First-principles data

| formula | symmetry | case | method | result |
|---|---|---|---|---|
| In3Sn | Pm-3m | - | N12-SX | Fermi-surface average of v_F 13.28 10⁵ m/s |
| La2NiZnB | P4/mmm | - | PET-OMat-S (machine-learned potential) | maximum zone-centre phonon frequency ω_max of the modelled cell 713.0 1/cm |
| ZrV2C | Cmcm | lattice fixed to that of NbV2C | r2SCAN | ρ(300 K) 28.7 micro-ohm cm |
| KNa2Au3SbP | R3m | under biaxial strain of -0.8% in the (0001) plane | HSE06 | calculated direct band gap 0.927 eV; total energy per atom referenced to zero strain 0.501 meV/atom; mean in-plane normal stress in the tension-positive convention -0.402 GPa |
| CsRb3Au2HCl | Pm | - | HSE06 | maximum zone-centre phonon frequency ω_max of the modelled cell 456.4 1/cm; alloy formation enthalpy from the P2/m parent compounds Cs4Au2HCl and Rb4Au2HCl 1.388 meV/atom |
| ordered Sn0.25Si0.75O2 | P2/m | - | r2SCAN | unit-cell edge length a 4.301 Å; unit-cell edge length b 2.804 Å; lattice parameter c 8.745 Å; mass density 5.212 g/cm^3; mean NN distance 1.806 Å; lattice parameter β (conventional cell) 90.33 degrees |
| ZrSiC2 | P3m1 | P = 2.5 GPa | r2SCAN | volumetric strain -1.460 % |
| Te2Se | P6_3mc | uniaxially strained by +3% along [1-100] | rVV10 | lowest ω_opt(Γ) (< 0 if imaginary) 22.42 1/cm |